Simulation summary

r2SCAN run on Ca6ZrS8 (space group Fm-3m), absolute temperature 300 K finished: cubic anharmonic force as a percentage of the harmonic force at classical thermal displacements = 18, percent 4-phonon contribution to τ⁻¹ of heat-carrying phonons = 7, percentage of lattice thermal conductivity from wave-like tunnelling = 7
r2SCAN run on SrCa3Sn2 (space group Pmc2_1) finished: high-frequency relative permittivity = 13.6, ε0 − ε∞ = 10.5, n = 3.69, n_max − n_min = 0.129, optical reflectivity at photon energies below Eg = 0.328, optical polarizability = 38.8 Å³ per formula unit